Calculated properties

post-reaction complex for the gas-phase ligand metathesis TaBr$_5$ + Al(CH$_3$)$_2$Cl → TaBr$_4$Cl + Al(CH$_3$)$_2$Br, singlet spin state by ωB97M-V//ωB97X-D3(BJ) (remark: not checked against measurements) => enthalpy relative to the separated reactants at 298 K -95.0 kJ mol⁻¹
reactant complex of the gas-phase reaction Hf(N(CH3)2)3Cp + HOSiH2OSiH2OH → Hf(OSiH2OSiH2OH)(N(CH3)2)3 + CpH, singlet; second reactant: a molecular model of a pair of neighbouring silanols; surface modeled: silica by ωB97M-V//ωB97X-D3(BJ) (remark: not checked against measurements) => enthalpy relative to the separated reactants at 298 K -83.6 kJ mol⁻¹